First-principles data

| compound | symmetry | system | method | calculated bandgap energy [eV] |
|---|---|---|---|---|
| ordered W0.5Mo0.5O3 | Amm2, No. 38 | +3.38% shear deformation between [010] and [001] | HSE | 2.41 |